formula  symmetry  system  method  remark  net moment [μB per atom]
TiHfI$_{5}$Br  #38  (2+2) SL  r2SCAN+D3(BJ)  doubtful: the k-mesh, or the interpolation on it, may be too coarse  0.1
KDyO2  #166  -  MS-B86bl  -  1.2
ReNdGe  #129  -  DFT-r2SCAN  -  1.1
americium(III) oxybromide (AmOBr)  #129  -  DFT-r2SCAN  -  2.0
FePtNiCu  I-4m2  -  MS1  -  1.0
Mo$_{2}$MnMgO$_{8}$  #2  (2+2) SL  DFT-PBEsol  not the ground state  0.4
Fe6ScAlN  P4/mmm  2 + 2 superlattice  DFT-r2SCAN  -  1.4
W$_{2}$FeMnP$_{4}$  #164  (1+1) SL  WC  -  0.2
MnAsTe2  R-3m  2 + 2 superlattice  DFT-PBEsol  -  0.9
CoPt$_{2}$W  #63  -  SOGGA11  -  0.1
Cu$_{6}$PtNiIrCo  #1  (2+2) SL  DFT-HSE06  -  0.3
Ni$_{6}$PtMn  #123  (2+2) SL  DFT-r2SCAN  -  1.1